DFT results

MACE-MPA-0 (machine-learned potential) gives Ca2Cu2ZnO2S2 in I4/mmm a cell volume per atom of 14.8 Å³ per atom.